First-principles data

Compound & Symmetry & Case & Theory & Remark & Isotropic ³¹P hyperfine coupling constant [MHz] & ³¹P anisotropic hyperfine coupling constant b (A∥ = a + 2b) [MHz] \\
\hline
zinc-blende GaP & F-43m & Mg on Ga's site next to a vacancy of P, charge -1, spin 1/2, about Cs symmetry, nucleus: P with 4 Ga at 2.35 to 2.38 Å, 2.38 Å from the atom with the most spin, mean of 2 alike & DD-PBE0 on HSE06 geometries & the isotropic part lacks core polarization & 130 & 18.9 \\